DFT results

Crystal	Symmetry	Method	Remark	Total magnetic moment per atom [Bohr magnetons per atom]
Cs2AlF7	P4/mmm, #123	DFT-r2SCAN	-	0.00
Sr7Co2O10	Imm2, #44	DFT-r2SCAN	the magnetic order is undecided	0.26
CdI2-type CoO2	-	DFT-r2SCAN	-	0.00
KAlO2	Fd-3m, #227	DFT-r2SCAN	-	0.00
HfGe2O6	P-31m, #162	DFT-r2SCAN	-	0.00
Ac4C2Br5	Immm, #71	r2SCAN+rVV10	-	0.00
CaMn2O4	Fddd, #70	DFT-HSE06	-	0.00
Ti4Ta3N7	R3, #146	DFT-r2SCAN	-	0.00
Na3Y3C2Cl4	P-3m1, #164	DFT-r2SCAN	-	0.00
VICl	P2_13, #198	r2SCAN+U+rVV10	-	1.00
K3Bi5O12	Pm, #6	DFT-r2SCAN	-	0.00
MnVSe2	R3m, #160	DFT-r2SCAN	-	0.00
BaFe3TiO7	P312, #149	r2SCAN+U	-	0.00
LuPdAs	P-62m, #189	DFT-r2SCAN	-	0.00
defect chalcopyrite ZnIn2Se4	-	DFT-PBE	-	0.00
LuCuSn	P6_3/mmc, #194	DFT-r2SCAN	-	0.00
NaY(CO3)2	P2, #3	DFT-r2SCAN	-	0.00
Er4Sc2O9	C2/m, #12	DFT-r2SCAN	4f moments left out	0.00
Ba4Pt7Si2	R-3m	DFT-r2SCAN	-	0.00
Rb2Al2H3	C2/m, #12	DFT-r2SCAN	-	0.00
Ba2OsH6	Fm-3m, #225	DFT-PBE	-	0.00
Na3Li5F8	F222, #22	DFT-PBEsol	-	0.00
NaLiSiO3	Pna2_1, #33	DFT-r2SCAN	-	0.00
K2LiAuO2	P4/mmm	r2SCAN+rVV10	-	0.00
NbMo2B6	P6/mmm	DFT-r2SCAN	-	0.00
NbWO5Cl	P2_1, #4	r2SCAN+rVV10	-	0.00
KAg3Cd(CN)6	C2, #5	DFT-r2SCAN	-	0.00
K5ScS4	I-4, #82	r2SCAN+rVV10	-	0.00
CaAl2Si2O8	P4_2nm, #102	DFT-r2SCAN	-	0.00
K2SiAs2	Ibam, #72	HSEsol	-	0.00
Mg5CoO6	C2/m, #12	PBE+U	-	0.00
Sc2O2S	P6_3/mmc, #194	DFT-PBE	-	0.00